DFT results

We ran r2SCAN+rVV10 on the reaction GeH4(g) + Cl* → H* + GeH3Cl(g) (exchange with a surface group; the two bonds swap partners) at a surface Si atom on Si(111) surface covered with adsorbed chlorine (surface supercell of 1.15 nm²) (remark: not checked against measurements) and found that its adsorption energy before reaction (negative if bound) is -0.14 eV, its ΔE_rxn from the separated reactants to the separated products is 0.22 eV, its ΔE_rxn from the separated reactants to the adsorbed products, prior to desorption is -0.01 eV and its desorption energy of the volatile product is 0.24 eV.